DD-PBE0 on HSE06 geometries run on rutile GeO2, Sc on the Ge site (Sc_{Ge}), charge 0, spin 1/2, about Cs symmetry, nucleus: Ge with 6 O at 1.83 to 1.97 Å, 1.97 Å from the atom with the most spin (remark: the isotropic part lacks core polarization) finished: isotropic component of the germanium-73 hyperfine tensor = 6.34 MHz, ⁷³Ge anisotropic hf coupling A_aniso (A∥ = A_iso + 2A_aniso) = 0.17 MHz
DFT-HSE06 run on Ge-I, complex formed by In on a lattice site and N on a lattice site (In_{Ge}–N_{Ge}), at the measured lattice, charge -1, spin 1/2, about C3v symmetry, nucleus: Ge with 4 Ge at 2.45 to 2.46 Å, 9.72 Å from the atom with the most spin, mean of 3 alike (remark: the cell is far too small for this state; sensitive to the k-mesh; rough, as it's sensitive to the k-mesh; the isotropic part lacks core polarization) finished: isotropic component of the germanium-73 hyperfine tensor = -6.79 MHz, ⁷³Ge anisotropic hf coupling A_aniso (A∥ = A_iso + 2A_aniso) = -0.13 MHz